Simulation summary

Q: What does r²SCAN, of the electrons alone, at long wavelengths give for orthorhombic Tl4BaSe7 in Pmn2_1?
A: The refractive index is 3.259 and the birefringence is 0.711.

Task: estimate the HSE06, on the structure from r²SCAN+U, of the electrons alone, at long wavelengths result for triclinic Na8Cu4Ti3SnO16 in P-1.
Answer: refractive index 1.978 and birefringence 0.413

Task: estimate the HSE06, of the electrons alone, at long wavelengths result for triclinic Cs2Sn5Si3B16N16F24 in P1.
Answer: refractive index 1.571 and birefringence 0.227

Task: estimate the r²SCANh, of the electrons alone, at long wavelengths result for monoclinic LaHgGaTiO6 in Pc.
Answer: refractive index 2.312 and birefringence 0.063